{"formula": "tetragonal AlZnCuAgSe4", "sg": "No. 82", "xc": "r2SCAN+rVV10", "volume [Å³/atom]": 22.7}